DFT results

Within r²SCAN, a (0001)-oriented Zr2BS MAX phase surface is found to have a work function φ of 4.84 eV.
a (201)-oriented SrPd2Bi2 surface (P4/nmm) was studied in r²SCAN, where its work function φ equals 3.68 eV.
Within r²SCAN, a (110)-oriented VFeSn surface (F-43m) is found to have a work function φ of 4.54 eV.
a (110)-oriented Ni9As8 surface (Fm-3m) (without spin polarization) was studied in PBEsol, where its work function φ equals 4.67 eV.
A (110) slab of blue gold (AuIn2) was studied in r²SCAN, where its work function φ equals 4.34 eV.
a (100)-oriented CaYAl surface (P63/mmc) was studied in r²SCAN, where its work function φ equals 2.52 eV.
Within r²SCAN, the (10-10) surface of MgZrAs2 (P63mc) is found to have a work function φ of 4.86 eV.
Within r²SCAN, the (116) surface of LaGa6 (I4/mmm) is found to have a work function φ of 4.05 eV.
The (11-1) surface of Tl4Au3Te4 (C2/m) was studied in r2SCAN+rVV10, where its work function φ equals 4.74 eV.
Within r²SCAN, a (001)-oriented NaTa11B4Bi2 surface (Pmmm) is found to have a work function φ of 1.80 eV.
a (110)-oriented ZrPd6Sn surface (Fm-3m) was studied in r²SCAN, where its work function φ equals 4.19 eV.
Within r²SCAN, the (110) surface of Fe2NiAl3 (Pmmm) is found to have a work function φ of 4.67 eV.
Within r²SCAN, the (10-2) surface of Sc4ZrN4 (C2/m) is found to have a work function φ of 2.62 eV.
Within r²SCAN, a (011)-oriented manganese monosilicide surface (Pnma) is found to have a work function φ of 4.51 eV.
a (001)-oriented MgZr2N3 surface (I4/mmm) was studied in r²SCAN, where its work function φ equals 2.30 eV.
The (11-20) surface of Co3BeAl2 (P-3m1) (no spin) was studied in r²SCAN, where its work function φ equals 4.83 eV.
Within PBEsol, a (01-15)-oriented Au2Ti4N3 surface (P-3m1) is found to have a work function φ of 3.78 eV.
Within r2SCAN+rVV10, the (110) surface of ZrTe4 (P4/mcc) is found to have a work function φ of 4.60 eV.
Within r²SCAN, the (310) surface of Tm2InSi2 (P4/mbm) is found to have a work function φ of 3.64 eV.
Within r²SCAN, the (011) surface of Ta7WSi16 (F222) is found to have a work function φ of 4.26 eV.
Within r²SCAN, the (210) surface of ScMgIr2 (Fm-3m) is found to have a work function φ of 3.54 eV.
Within r²SCAN, a (221)-oriented B2 RhIn surface is found to have a work function φ of 4.43 eV.
Within r²SCAN, the (001) surface of Ti2GaAl4Ge (C2/m) is found to have a work function φ of 4.44 eV.
The (10-1) surface of Pt2GeSi (P21/m) was studied in r²SCAN, where its work function φ equals 5.03 eV.